Simulation summary

## β-silicon carbide
LDA results
remark: doubtful: it includes the strain energy of another functional's geometry
energy relative to the R3m structure: 0.34 meV/atom